Computed values

DFT (r2SCAN) run on ZrTiI4, neutral V_Zr defect in a sheet, 36-atom cell, chemical potentials of the pure elements finished: formation energy = 0.30 eV
DFT-PBEsol run on Ag2Zn7 (P-31m), neutral V_Ag defect, simulation box of 27 atoms finished: density of states N(E) averaged over approximately E_F ± 0.4 eV = 0.311 states/eV per atom